First-principles data

1. sodium tellurate dihydrate (space group C2/c, #15): r2SCAN+rVV10 mean Na Bader volume 8.3 Å3, mean H Bader volume 1.6 Å3, mean Te Bader volume 8.6 Å3, mean O Bader volume 16.5 Å3
2. Cu₂SmSi₂ (space group I4/mmm, #139): r²SCAN unscreened Drude ħω_p 5.24 eV, minimum principal-axis bare plasma energy ħω_p,min 5.18 eV, ħω of the lowest plasmon 16.33 eV, localised surface plasmon Q factor (−ε1/ε2) for 633 nm light 0.00, solar absorptance at zero transmittance 46 %, visible light transmittance of a 10 nm film 28 %
3. PaHgCuTe₃ (space group P2₁/m, #11): r2SCAN+rVV10 EFG Vzz (Cu) 2.02 ×10²¹ V/m², electric field gradient asymmetry η at the copper nucleus 0.43, Cu NQCC (absolute value) 10.7 MHz, maximum copper nuclear quadrupole resonance (NQR) frequency 5.53 MHz
4. ZnMn2Se4 (space group Fd-3m): r2SCAN + SOC orbital moment μL of Mn for spins parallel to the a axis 0.015 Bohr magnetons, orbital moment μL of Se for spins parallel to the a axis 0.009 Bohr magnetons
5. IrMg₄ (space group I4/m, #87): r²SCAN unscreened Drude ħω_p 4.88 eV, minimum principal-axis bare plasma energy ħω_p,min 4.70 eV, ħω of the lowest plasmon 14.18 eV, solar absorptance at zero transmittance 40 %, visible light transmittance of a 10 nm film 23 %, energy width ΔE of the hyperbolic window 0.00 eV
6. MnCdMgTe₃ (space group P3m1, #156): r2SCAN+rVV10 energy above the ground-state hull 17 meV/atom, energy of cohesion 3.04 eV per atom, density 4.82 g cm⁻³, formation enthalpy with spin-orbit coupling -0.679 eV per atom
7. Cu3Zn2 (space group C2/m): r²SCAN K0 139 GPa
8. BiCaBS₄ (space group C2/m, #12): r2SCAN+rVV10 shifted to the HSE06 gap computed absorption onset energy minus bandgap 0.48 eV, lowest photon energy with direct absorption coefficient α_dir ≥ 10 μm⁻¹ 3.25 eV, direct absorption coefficient at 589 nm 0.00 per μm, ideal solar cell efficiency for a 0.5 μm thick absorber with direct absorption only 4.0 %